DFT results

In2Ga3P2As3 (Imm2) (-3% uniaxial strain along [001]) was studied in CHGNet 0.3.0 (machine-learned potential), where its strain-induced change in total energy equals 1.463 meV/atom and its σ (uniaxial, tension positive) equals -0.607 GPa. Within CHGNet 0.3.0 (machine-learned potential), TiNbVN<sub>3</sub> (P3m1, No. 156) (+1.6% biaxial strain in (11-20), no Poisson relaxation) is found to have a strain-induced change in total energy of 8.490 meV/atom and an average in-plane stress (tensile positive) of 8.221 GPa. Within DFT-r2SCAN, MgHgS2 (R3m) (-3% biaxial strain in the (0001) plane) is found to have a strain-induced change in total energy of 13.94 meV/atom and an average in-plane stress (tensile positive) of -3.048 GPa. Mn<sub>2</sub>SSe (C222, No. 21) (+3.38% shear, axes [001] and [100]) was studied in SevenNet-l3i5 (machine-learned potential) (remark: doubtful), where its strain-induced change in total energy equals 1.175 meV/atom and its shear stress σ<sub>s</sub> equals 0.469 GPa. Within CHGNet 0.3.0 (machine-learned potential), AsFeO<sub>3</sub> (R3m, No. 160) (+4.5% shear, axes [1-100] and [0001]) is found to have a strain-induced change in total energy of 0.928 meV/atom and a shear stress σ<sub>s</sub> of 0.567 GPa. Within DFT-PBEsol, KHgSb (P6<sub>3</sub>/mmc, No. 194) ([1-100] axis strained by -4.5%, remaining dimensions unchanged) is found to have a strain-induced change in total energy of 17.04 meV/atom and a σ (uniaxial, tension positive) of -3.729 GPa. Within DFT-PBE, MgSiO3 (R3c) (-3% uniaxial strain along [0001]) is found to have a strain-induced change in total energy of 8.373 meV/atom and a σ (uniaxial, tension positive) of -9.964 GPa. Within DFT-r2SCAN, Ti<sub>2</sub>PtPdSi<sub>2</sub> (Pmn2<sub>1</sub>, No. 31) ((100) biaxial strain, ε = +2%) is found to have a strain-induced change in total energy of 10.15 meV/atom and an average in-plane stress (tensile positive) of 5.519 GPa. Within DFT-PBEsol, Hf3ZrO8 (I-42m) (+1.5% biaxial strain in the (100) plane) is found to have a strain-induced change in total energy of 6.326 meV/atom and an average in-plane stress (tensile positive) of 5.822 GPa. A sheet of W2Mo2S5Se3 (+3.6% uniaxial strain in its plane, at right angles to a shortest lattice vector, other dimensions held) was studied in Stillinger-Weber (force field), where its strain-induced change in total energy equals 12.89 meV/atom and its uniaxial stress (tension positive) equals 3.784 N/m. elpasolite Cs2LiYCl6 (Fm-3m) (+1% uniaxial strain along [110]) was studied in optB88-vdW, where its strain-induced change in total energy equals 0.311 meV/atom and its σ (uniaxial, tension positive) equals 0.347 GPa. LaAgO<sub>2</sub> (P-6m2, No. 187) ((0001) biaxial strain, ε = -4.5%) was studied in PET-OMat-S (machine-learned potential), where its strain-induced change in total energy equals 35.15 meV/atom and its average in-plane stress (tensile positive) equals -7.740 GPa.